First-principles data

1. orthorhombic cesium silver vanadium sulfide Cs2AgVS4 (Fddd, orthorhombic), Sn-on-vanadium substitution (Sn_V), 16.7% Sn: DFT (r2SCAN) net μ_spin per cell 0.991 μB, maximum atom-resolved spin moment 0.080 μB
2. Mn3Co3Si2 (R3m), (11-20) surface, 5.9 Å film: hybrid DFT (HSE06) calculated band gap Eg 0.00 eV